orthorhombic CMn2Mo (Pnma, orthorhombic), (021) surface
functional: r²SCAN
surface formation energy: 2.07 J/m^2

orthorhombic C10Ca3CrFe4Lu2 (Amm2, orthorhombic)
functional: r²SCAN
formation energy: -0.14 eV atom⁻¹

trigonal Ni2S5Y2 (P3, trigonal)
functional: r2SCAN+rVV10
crystallographic density D_x: 4.11 g/cc
energy above the lowest-energy combination of other phases: 64 meV atom⁻¹
energy of cohesion: 5.27 eV atom⁻¹
D(E_F): 0.09 per eV per atom

tetragonal OPb3Se3Sr (P4/mmm, tetragonal), (100) surface
functional: r2SCAN+rVV10
remark: perhaps lowered by a distortion
surface formation energy: 0.19 J/m^2

Ni2PtO4 (P2221)
functional: r2SCAN+U
computed E_g: 1.78 eV

Co6InN3 (P4/nmm)
functional: r²SCAN
average volume per atom: 12.5 Å³ per atom

monoclinic BY5 (P2/c, monoclinic)
functional: r²SCAN
computed E_g: 0.00 eV

rhombohedral Cr2GeNiO6 (R3, rhombohedral)
functional: r2SCAN+U
incompressibility: 227 GPa